DFT results

| Compound | Case | Method | Remark | Electronic energy of reaction [eV] | Gibbs free energy change at 200 °C for gaseous reactants and products each at 1 bar [eV] | Gibbs free energy change at 300 °C for gaseous reactants and products each at 1 bar [eV] | Gibbs free energy change at 400 °C for gaseous reactants and products each at 1 bar [eV] |
|---|---|---|---|---|---|---|---|
| reaction Ru(dmpd)2(g) + 39 O3(g) → Ru(s) + 14 CO2(g) + 39 O2(g) + 11 H2O(g) | dmpd: 2,4-dimethylpentadienyl | RPBE//rev-vdW-DF2 | this method missed its lab check, putting depositions too far uphill | -137.76 | -153.86 | -157.35 | -160.75 |
| reaction Ru(chd)(CO)3(g) + 3 [Al(N(CH3)2)3]2(g) → RuAl6(s) + chd(g) + 9 HN(CH3)2(g) + 9 CH3NCH2(g) + 3 CO(g) | chd: 1,3-cyclohexadiene | r2SCAN+rVV10//rev-vdW-DF2 | this method missed its lab check, putting depositions too far uphill | 23.09 | 7.43 | 4.43 | 1.46 |